{"compound": "monoclinic Ga2O3", "system": "pair made of a lithium substitutional on gallium and a lithium substitutional on gallium (Li(Ga)–Li(Ga)), charge -1, spin 1/2, on the Ga site with 4 O at a mean 1.84 Å and the Ga site with 4 O at a mean 1.84 Å, about C2 symmetry, nucleus: Ga with 4 O at 1.83 to 1.86 Å, 1.84 Å from the atom with the most spin, mean of 2 alike", "method": "hybrid DFT (HSE06)", "remark": "the isotropic part lacks core polarization", "A_iso(⁶⁹Ga) [MHz]": -66.0, "anisotropic part (A∥ − a_iso)/2 of the ⁶⁹Ga hyperfine interaction [MHz]": 1.24}